{"formula": "monoclinic zirconia", "sg": "P2_1/c, monoclinic", "case": "nitrogen incorporated on the oxygen sublattice adjacent to a fluorine interstitial, charge -1, spin 1/2, on the O site with 3 Zr at a mean 2.09 Å, about C1 symmetry, nucleus: Zr with 6 O at 2.05 to 2.32 Å and 1 N at 2.18 Å, 2.18 Å from the atom with the most spin", "xc": "hybrid DFT (HSE06)", "remark": "this charge is never the stable one; the isotropic part is numerically unsure by about 3 MHz; the isotropic part lacks core polarization", "isotropic ⁹¹Zr hyperfine coupling a [MHz]": 9.27}
{"formula": "HZO (HfZrO4)", "sg": "Pc, monoclinic", "case": "fluorine incorporated on the oxygen sublattice adjacent to lanthanum incorporated on the hafnium sublattice, polar orthorhombic phase, Hf and Zr in alternate (001) planes, charge -1, spin 1/2, on the O site with 1 Hf and 2 Zr at a mean 2.11 Å, about C1 symmetry, nucleus: Zr with 6 O at 2.10 to 2.40 Å and 1 F at 2.16 Å, with the most spin", "xc": "PBEsol on HSE06 geometries", "remark": "hardly checked against measurements for such a metal; much of the isotropic part may be the PAW potential's error; the isotropic part is numerically unsure by about 3 MHz; the orbital term is left out, and may be large; the isotropic part lacks core polarization", "isotropic ⁹¹Zr hyperfine coupling a [MHz]": 40.7}